First-principles data

ferroelectric orthorhombic (Pca2_1) Hf₀.₅Zr₀.₅O₂(001) sandwiched between RhAl(110) electrodes under short-circuit conditions (8 cation planes thick, ordered alloy, CsCl-type RhAl strained to fit the film, abrupt single-domain model, polarization counted from cubic fluorite, polarized from bottom to top, with one O moved from the film's outermost layer into the electrode at the bottom interface, one per 79 Å², neutral cell) was studied in r²SCAN+rVV10 (remark: not checked against measurements; an electrode reconstructed; an unfinished lab check has two electrodes in the wrong order), where its energy to move that O into the electrode equals 1.36 eV.